DFT results

We ran r²SCAN+rVV10 on La2SI (R-3m) and found that its density is 6.13 g/cm³, its cohesive energy is 5.10 eV/atom and its states at Fermi level is 0.81 per eV per atom.
When calcium diiodide (P-3m1) is calculated with r²SCAN+rVV10, the density is 4.05 g/cm³, the energy above competing phases is -704 meV/atom and the cohesive energy is 3.56 eV/atom. Measurements on it find a density of 3.96 g/cm³ (hexagonal) and a cohesive energy of 224.7 kcal/mol, or 3.248 eV per atom.
We ran r2SCAN on doubly ordered perovskite NaLaMgWO6 (P21) and found that its density is 6.44 g/cm³, its energy above competing phases is -26 meV/atom and its cohesive energy is 6.09 eV/atom.
When PdAs (P63/mmc) is calculated with PBEsol, the density is 8.82 g/cm³ and the states at Fermi level is 0.44 per eV per atom.
When elemental chlorine (Cmce) is calculated with r²SCAN+D3, the density is 2.23 g/cm³. Experiment gives Cl (Cmce) a density of 2030 kg/m³, or 2.03 g/cm³ (solid, solid at low temperature).
When Ti2InC MAX phase is calculated with PBEsol, the density is 6.30 g/cm³ and the states at Fermi level is 0.29 per eV per atom. Experimentally, it has a density of 6.2 g/cm³ (theoretical density from lattice parameters).
When Nb4CuGeH2 (I422) is calculated with PBEsol, the density is 8.32 g/cm³ and the states at Fermi level is 0.53 per eV per atom.
We ran r2SCAN on CsPt4P2 (Cmmm) and found that its density is 11.14 g/cm³, its energy above competing phases is 1 meV/atom, its cohesive energy is 4.87 eV/atom and its states at Fermi level is 0.27 per eV per atom.
We ran r²SCAN+U+rVV10 on AuCrO2 (P63/mmc) and found that its density is 9.78 g/cm³.
When BaSrNb2O6 (P4/mmm) is calculated with r2SCAN, the density is 6.25 g/cm³, the energy above competing phases is 2 meV/atom, the cohesive energy is 6.48 eV/atom and the states at Fermi level is 0.24 per eV per atom.
We ran PBE on Pd2Bi (I4/mmm) and found that its density is 11.86 g/cm³, its energy above competing phases is 29 meV/atom, its cohesive energy is 3.56 eV/atom and its states at Fermi level is 0.58 per eV per atom.
When Sb2SiO5 (C2/c) is calculated with PBEsol, the density is 4.30 g/cm³.
When Zr2CO (R-3m) is calculated with r2SCAN, the density is 6.90 g/cm³, the energy above competing phases is 26 meV/atom, the cohesive energy is 7.43 eV/atom and the states at Fermi level is 0.26 per eV per atom.
When TiNb3 (Cmcm) is calculated with r2SCAN, the density is 7.62 g/cm³, the energy above competing phases is 16 meV/atom, the cohesive energy is 5.98 eV/atom and the states at Fermi level is 1.35 per eV per atom.
When AgHg2AsCl2 (I-42d) is calculated with r²SCAN+D4, the density is 6.35 g/cm³ and the energy above competing phases is 61 meV/atom.
We ran r²SCAN+rVV10 on InSn2I5 (I4/mcm) and found that its density is 5.60 g/cm³, its energy above competing phases is 12 meV/atom and its cohesive energy is 2.62 eV/atom.
We ran r²SCAN+rVV10 on La3AgSiSe7 (P63) and found that its density is 5.95 g/cm³, its energy above competing phases is -46 meV/atom and its cohesive energy is 4.98 eV/atom.
When In2SiF6 (P-3m1) is calculated with r²SCAN+rVV10, the density is 4.62 g/cm³, the energy above competing phases is 15 meV/atom and the cohesive energy is 4.48 eV/atom.
We ran r²SCAN+rVV10 on BaAu2P4 (Fddd) and found that its density is 6.86 g/cm³ and its cohesive energy is 4.00 eV/atom.
When Sm2O2Te (I4/mmm) is calculated with r2SCAN, the density is 7.46 g/cm³ and the energy above competing phases is -159 meV/atom.
When SrMg2Au (Cmcm) is calculated with r2SCAN, the density is 5.29 g/cm³, the energy above competing phases is -10 meV/atom, the cohesive energy is 2.66 eV/atom and the states at Fermi level is 0.51 per eV per atom.
We ran r²SCAN+rVV10 on RbCuO (Cmcm) and found that its density is 3.99 g/cm³, its energy above competing phases is 15 meV/atom and its cohesive energy is 3.66 eV/atom.
When FeCr2Se4 (C2/m) is calculated with r2SCAN, the density is 5.81 g/cm³, the energy above competing phases is 23 meV/atom and the cohesive energy is 3.80 eV/atom. When it is measured, the density is 5.71 g/cm³ (monoclinic, NiAs-related, X-ray).
We ran r2SCAN on Tl2CuIn3Se6 (R3m) and found that its density is 6.96 g/cm³, its energy above competing phases is 59 meV/atom and its cohesive energy is 3.11 eV/atom.